DFT results

SrAg2SnS4 in I222
functional: DFT (LDA)
remark: doubtful: it includes the strain energy of another functional's geometry
formation energy: -0.79 eV per atom

Fe₈N, (101) surface slab, thickness t ≈ 8 Å
functional: DFT (r2SCAN)
density of states within about 0.2 eV of the Fermi level: 0.622 states/eV per atom
spin polarisation near the Fermi level: -39.70 %
largest spin moment on one atom: 2.999 μB

Cu₂SiSeTe₂(010) in Cmc2₁, No. 36, 7.0-Å-thick slab
functional: WC
work function: 4.73 eV

ordered RuGe₀.₅Si₀.₅ in Fm-3m, No. 225, neutral V_Si center, 32-atom supercell, elemental reference states
functional: DFT (PBEsol)
formation energy: 1.77 eV